Relaxed structures from a DFT study of atomic H adsorbed on Co/Si-terminated CoSi(100) precovered with 15.4 H per nm²

They can include metastable forms and reference structures, such as a clean host or a free molecule. Learned potentials proposed many of the starting structures, and made any amorphous part.

A slab (Co48H19Si48), relaxed in rev-vdW-DF2 with the first 48 atoms held:
115
Lattice="12.4992 0 0 -3.1248 9.3744 0 0 0 22.5" pbc="T T F"
Co 0 2.219 6
Co 6.25 2.219 6
Co 3.125 5.344 6
Co 9.374 5.344 6
Co 0 8.469 6
Co 6.25 8.469 6
Si 0.983 0 6.055
Si 7.232 0 6.055
Si 4.107 3.125 6.055
Si 10.357 3.125 6.055
Si 0.983 6.25 6.055
Si 7.232 6.25 6.055
Si 4.687 0.58 6.874
Si 10.937 0.58 6.874
Co 2.468 1.562 6.929
Co 8.718 1.562 6.929
Si 1.562 3.704 6.874
Si 7.812 3.704 6.874
Co -0.657 4.687 6.929
Co 5.593 4.687 6.929
Si -1.562 6.829 6.874
Si 4.687 6.829 6.874
Co 2.468 7.812 6.929
Co 8.718 7.812 6.929
Co 4.687 2.468 8.21
Co 10.937 2.468 8.21
Co 1.562 5.593 8.21
Co 7.812 5.593 8.21
Co -1.562 8.718 8.21
Co 4.687 8.718 8.21
Si 0.58 1.562 8.264
Si 6.829 1.562 8.264
Si 3.704 4.687 8.264
Si 9.954 4.687 8.264
Si 0.58 7.812 8.264
Si 6.829 7.812 8.264
Co 5.344 0 9.139
Co 11.594 0 9.139
Si 3.125 0.983 9.084
Si 9.374 0.983 9.084
Co 2.219 3.125 9.139
Co 8.469 3.125 9.139
Si 0 4.107 9.084
Si 6.25 4.107 9.084
Co -0.906 6.25 9.139
Co 5.344 6.25 9.139
Si 3.125 7.232 9.084
Si 9.374 7.232 9.084
Co 0.002 2.208 10.415
Co 6.24 2.215 10.43
Co 3.113 5.331 10.428
Co 9.366 5.329 10.435
Co -0.01 8.455 10.425
Co 6.241 8.456 10.423
Si 0.991 0.005 10.475
Si 7.236 0.014 10.48
Si 4.111 3.13 10.476
Si 10.366 3.128 10.482
Si 0.984 6.253 10.482
Si 7.238 6.258 10.47
Si 4.681 0.562 11.29
Si 10.927 0.563 11.278
Si 1.552 3.686 11.293
Si 7.807 3.695 11.293
Si -1.567 6.816 11.288
Si 4.676 6.818 11.286
Co 8.751 7.808 11.349
Co 2.51 1.551 11.351
Co 8.734 1.577 11.367
Co -0.637 4.672 11.368
Co 5.618 4.679 11.354
Co 2.498 7.803 11.351
Co 10.999 2.436 12.628
Co 7.8 5.592 12.628
Co 4.717 8.725 12.648
Si 0.577 1.486 12.706
Si 6.815 1.497 12.721
Co 4.722 2.476 12.653
Si 3.68 4.62 12.71
Co 1.584 5.595 12.655
Si 0.56 7.74 12.724
Si 6.807 7.743 12.704
Co -1.54 8.721 12.651
Si 9.932 4.618 12.752
Si 3.176 0.917 13.53
Si 9.431 0.912 13.515
Co 2.129 3.019 13.489
Si 0.051 4.046 13.54
Si 6.264 4.059 13.537
Co -1.015 6.144 13.49
Co 5.237 6.156 13.49
Si 3.165 7.18 13.531
Si 9.416 7.164 13.524
Co 2.118 9.275 13.485
Co 8.369 9.271 13.488
Co 8.42 3.063 13.576
H 5.083 2.929 14.133
H 11.411 2.912 14.114
H 1.98 6.062 14.13
H 8.225 6.084 14.108
H -1.149 9.185 14.128
H 5.095 9.185 14.12
H 9.365 4.002 14.368
H 4.463 0.403 14.708
H 10.694 0.39 14.707
H 8.755 1.942 14.678
H 2.514 1.966 14.667
H 7.434 3.428 14.707
H 1.312 3.498 14.704
H -0.619 5.101 14.673
H 5.611 5.111 14.675
H -1.764 6.674 14.715
H 4.439 6.655 14.704
H 2.518 8.236 14.67
H 8.744 8.215 14.657

A slab (Co48H19Si48), relaxed in rev-vdW-DF2 with the first 48 atoms held:
115
Lattice="12.4992 0 0 -3.1248 9.3744 0 0 0 22.5" pbc="T T F"
Co 0 2.219 6
Co 6.25 2.219 6
Co 3.125 5.344 6
Co 9.374 5.344 6
Co 0 8.469 6
Co 6.25 8.469 6
Si 0.983 0 6.055
Si 7.232 0 6.055
Si 4.107 3.125 6.055
Si 10.357 3.125 6.055
Si 0.983 6.25 6.055
Si 7.232 6.25 6.055
Si 4.687 0.58 6.874
Si 10.937 0.58 6.874
Co 2.468 1.562 6.929
Co 8.718 1.562 6.929
Si 1.562 3.704 6.874
Si 7.812 3.704 6.874
Co -0.657 4.687 6.929
Co 5.593 4.687 6.929
Si -1.562 6.829 6.874
Si 4.687 6.829 6.874
Co 2.468 7.812 6.929
Co 8.718 7.812 6.929
Co 4.687 2.468 8.21
Co 10.937 2.468 8.21
Co 1.562 5.593 8.21
Co 7.812 5.593 8.21
Co -1.562 8.718 8.21
Co 4.687 8.718 8.21
Si 0.58 1.562 8.264
Si 6.829 1.562 8.264
Si 3.704 4.687 8.264
Si 9.954 4.687 8.264
Si 0.58 7.812 8.264
Si 6.829 7.812 8.264
Co 5.344 0 9.139
Co 11.594 0 9.139
Si 3.125 0.983 9.084
Si 9.374 0.983 9.084
Co 2.219 3.125 9.139
Co 8.469 3.125 9.139
Si 0 4.107 9.084
Si 6.25 4.107 9.084
Co -0.906 6.25 9.139
Co 5.344 6.25 9.139
Si 3.125 7.232 9.084
Si 9.374 7.232 9.084
Co -0.009 2.204 10.435
Co 6.237 2.206 10.428
Co 3.115 5.33 10.425
Co 9.366 5.331 10.423
Co 0.002 8.458 10.415
Co 6.24 8.464 10.43
Si 0.992 0.004 10.482
Si 7.236 0.005 10.476
Si 4.109 3.128 10.482
Si 10.362 3.134 10.47
Si 0.991 6.255 10.475
Si 7.235 6.264 10.48
Si 4.677 0.561 11.293
Si 10.932 0.57 11.293
Si 1.558 3.691 11.288
Si 7.8 3.693 11.286
Co -0.623 4.683 11.349
Si -1.572 6.812 11.279
Si 4.681 6.812 11.29
Co 2.488 1.548 11.368
Co 8.743 1.554 11.354
Co 5.623 4.678 11.352
Co 2.509 7.801 11.351
Co 8.734 7.826 11.366
Co 10.924 2.466 12.629
Co 7.842 5.6 12.648
Co -1.501 8.686 12.628
Si 6.804 1.495 12.71
Co 4.708 2.47 12.655
Si 3.685 4.616 12.724
Si 9.932 4.618 12.704
Co 1.585 5.596 12.651
Si 0.576 7.736 12.707
Si 6.815 7.747 12.722
Co 4.721 8.726 12.653
Si 0.557 1.494 12.753
Si 3.175 0.922 13.54
Si 9.389 0.934 13.537
Co 2.11 3.02 13.49
Co 8.362 3.031 13.49
Si 0.042 4.038 13.523
Si 6.29 4.055 13.531
Co -1.005 6.146 13.488
Co 5.244 6.151 13.485
Si 3.176 7.167 13.53
Si 9.431 7.161 13.514
Co 2.129 9.268 13.489
Co 8.421 9.311 13.576
H 5.105 2.938 14.129
H 11.351 2.958 14.108
H 1.975 6.059 14.127
H 8.22 6.06 14.12
H -1.088 9.163 14.114
H 5.082 9.18 14.133
H -0.007 0.874 14.368
H 10.558 0.301 14.706
H 4.435 0.372 14.703
H 2.505 1.979 14.673
H 8.736 1.987 14.675
H 7.564 3.53 14.704
H 1.365 3.552 14.716
H -0.628 5.089 14.657
H 5.645 5.112 14.67
H -1.807 6.639 14.706
H 4.462 6.653 14.707
H 2.515 8.216 14.668
H 8.757 8.192 14.679

A slab (Co48H19Si48), relaxed in rev-vdW-DF2 with the first 48 atoms held:
115
Lattice="12.4992 0 0 -3.1248 9.3744 0 0 0 22.5" pbc="T T F"
Co 0 2.219 6
Co 6.25 2.219 6
Co 3.125 5.344 6
Co 9.374 5.344 6
Co 0 8.469 6
Co 6.25 8.469 6
Si 0.983 0 6.055
Si 7.232 0 6.055
Si 4.107 3.125 6.055
Si 10.357 3.125 6.055
Si 0.983 6.25 6.055
Si 7.232 6.25 6.055
Si 4.687 0.58 6.874
Si 10.937 0.58 6.874
Co 2.468 1.562 6.929
Co 8.718 1.562 6.929
Si 1.562 3.704 6.874
Si 7.812 3.704 6.874
Co -0.657 4.687 6.929
Co 5.593 4.687 6.929
Si -1.562 6.829 6.874
Si 4.687 6.829 6.874
Co 2.468 7.812 6.929
Co 8.718 7.812 6.929
Co 4.687 2.468 8.21
Co 10.937 2.468 8.21
Co 1.562 5.593 8.21
Co 7.812 5.593 8.21
Co -1.562 8.718 8.21
Co 4.687 8.718 8.21
Si 0.58 1.562 8.264
Si 6.829 1.562 8.264
Si 3.704 4.687 8.264
Si 9.954 4.687 8.264
Si 0.58 7.812 8.264
Si 6.829 7.812 8.264
Co 5.344 0 9.139
Co 11.594 0 9.139
Si 3.125 0.983 9.084
Si 9.374 0.983 9.084
Co 2.219 3.125 9.139
Co 8.469 3.125 9.139
Si 0 4.107 9.084
Si 6.25 4.107 9.084
Co -0.906 6.25 9.139
Co 5.344 6.25 9.139
Si 3.125 7.232 9.084
Si 9.374 7.232 9.084
Co -0.01 2.22 10.427
Co 6.26 2.205 10.412
Co 3.112 5.337 10.437
Co 9.365 5.327 10.428
Co -0.01 8.459 10.424
Co 6.247 8.453 10.424
Si 0.985 0.008 10.475
Si 7.244 0.003 10.484
Si 4.12 3.132 10.478
Si 10.362 3.13 10.48
Si 7.229 6.24 10.475
Si 0.983 6.273 10.483
Si 4.686 0.573 11.268
Si 10.94 0.555 11.292
Co 2.485 1.583 11.346
Si 1.562 3.714 11.289
Si 7.805 3.671 11.292
Si -1.572 6.829 11.28
Si 4.675 6.814 11.289
Co 8.73 7.798 11.347
Co 8.778 1.541 11.357
Co -0.631 4.687 11.368
Co 5.603 4.668 11.368
Co 2.477 7.825 11.371
Co 4.75 2.429 12.616
Co 1.545 5.608 12.643
Co 7.82 5.566 12.642
Co 4.754 8.712 12.649
Co -1.579 8.752 12.627
Si 6.847 1.482 12.717
Si 0.594 1.55 12.675
Co 10.987 2.454 12.661
Si 9.932 4.609 12.72
Si 6.823 7.732 12.714
Si 3.677 4.622 12.762
Si 0.521 7.801 12.778
Si 3.204 0.882 13.47
Si 9.462 0.907 13.55
Co 8.386 3.005 13.487
Si 6.3 4.041 13.545
Co 5.232 6.148 13.488
Co -1.028 6.184 13.488
Si 9.396 7.101 13.491
Si 3.167 7.191 13.516
Co 8.45 9.247 13.525
Co 2.18 9.323 13.496
Co 2.17 3.055 13.579
Si 0.016 4.075 13.555
H 0.725 0.099 13.925
H 5.166 2.94 14.106
H 11.35 2.937 14.138
H 8.176 6.007 14.117
H 1.977 6.108 14.114
H 5.148 9.173 14.133
H 3.127 3.984 14.376
H 8.638 8.112 14.646
H 10.851 0.448 14.743
H 2.505 1.872 14.651
H 8.782 1.96 14.673
H 1.19 3.427 14.716
H 7.577 3.487 14.704
H -0.669 5.123 14.675
H 5.632 5.105 14.671
H 4.458 6.673 14.708
H -1.686 6.815 14.707
H 2.43 8.267 14.657
H 5.418 0.715 14.761

A slab (Co48H19Si48), relaxed in rev-vdW-DF2 with the first 48 atoms held:
115
Lattice="12.4992 0 0 -3.1248 9.3744 0 0 0 22.5" pbc="T T F"
Co 0 2.219 6
Co 6.25 2.219 6
Co 3.125 5.344 6
Co 9.374 5.344 6
Co 0 8.469 6
Co 6.25 8.469 6
Si 0.983 0 6.055
Si 7.232 0 6.055
Si 4.107 3.125 6.055
Si 10.357 3.125 6.055
Si 0.983 6.25 6.055
Si 7.232 6.25 6.055
Si 4.687 0.58 6.874
Si 10.937 0.58 6.874
Co 2.468 1.562 6.929
Co 8.718 1.562 6.929
Si 1.562 3.704 6.874
Si 7.812 3.704 6.874
Co -0.657 4.687 6.929
Co 5.593 4.687 6.929
Si -1.562 6.829 6.874
Si 4.687 6.829 6.874
Co 2.468 7.812 6.929
Co 8.718 7.812 6.929
Co 4.687 2.468 8.21
Co 10.937 2.468 8.21
Co 1.562 5.593 8.21
Co 7.812 5.593 8.21
Co -1.562 8.718 8.21
Co 4.687 8.718 8.21
Si 0.58 1.562 8.264
Si 6.829 1.562 8.264
Si 3.704 4.687 8.264
Si 9.954 4.687 8.264
Si 0.58 7.812 8.264
Si 6.829 7.812 8.264
Co 5.344 0 9.139
Co 11.594 0 9.139
Si 3.125 0.983 9.084
Si 9.374 0.983 9.084
Co 2.219 3.125 9.139
Co 8.469 3.125 9.139
Si 0 4.107 9.084
Si 6.25 4.107 9.084
Co -0.906 6.25 9.139
Co 5.344 6.25 9.139
Si 3.125 7.232 9.084
Si 9.374 7.232 9.084
Co -0.01 2.221 10.429
Co 6.26 2.204 10.412
Co 3.115 5.335 10.435
Co 9.362 5.329 10.43
Co -0.008 8.46 10.422
Co 6.248 8.454 10.424
Si 0.984 0.01 10.477
Si 7.245 0.002 10.484
Si 4.12 3.129 10.478
Si 10.362 3.134 10.485
Si 7.228 6.241 10.471
Si 0.985 6.273 10.483
Si 4.688 0.572 11.266
Si 10.942 0.555 11.294
Co 2.483 1.581 11.349
Si 1.562 3.711 11.289
Si 7.805 3.668 11.29
Si -1.571 6.835 11.275
Si 4.678 6.813 11.289
Co 8.73 7.797 11.347
Co 8.778 1.538 11.357
Co -0.637 4.698 11.374
Co 5.601 4.665 11.368
Co 2.484 7.824 11.365
Co 4.749 2.423 12.615
Co 1.559 5.599 12.637
Co 7.807 5.564 12.633
Co -1.581 8.748 12.624
Si 6.848 1.479 12.722
Si 0.592 1.553 12.682
Co 10.988 2.46 12.661
Si 9.931 4.627 12.735
Si 6.831 7.731 12.715
Co 4.759 8.709 12.653
Si 3.681 4.618 12.763
Si 0.529 7.804 12.766
Si 3.203 0.881 13.471
Co 8.388 3.007 13.482
Si 6.301 4.034 13.545
Co 5.238 6.145 13.488
Co -0.983 6.223 13.487
Si 9.407 7.082 13.496
Si 3.172 7.189 13.513
Co 8.452 9.243 13.526
Co 2.178 9.315 13.494
Si 9.465 0.91 13.551
Co 2.17 3.055 13.582
Si 0.013 4.095 13.554
H 0.712 0.12 13.922
H 5.169 2.934 14.105
H 11.353 2.953 14.136
H 8.125 5.998 14.102
H 1.992 6.103 14.105
H 5.155 9.172 14.135
H 3.137 3.982 14.373
H 8.653 8.101 14.646
H 10.842 0.44 14.742
H 2.506 1.874 14.655
H 8.789 1.967 14.672
H 1.179 3.436 14.714
H 7.591 3.498 14.703
H 5.631 5.096 14.67
H -0.758 5.152 14.665
H 4.459 6.669 14.707
H -0.911 7.072 14.704
H 2.422 8.263 14.656
H 5.438 0.709 14.756
